DFT results

O_i in amorphous InGaZnO<sub>4</sub> generated with a cooling rate of 270 K/ps by DD-PBE0 (remark: a learned potential made the glass; not checked against measurements, and a related check on crystals missed) => standard deviation of the (0/-2) charge transition level over sites 0.15 eV, standard deviation across defect sites of the 0/-2 thermodynamic transition level measured from the valence band edge 0.20 eV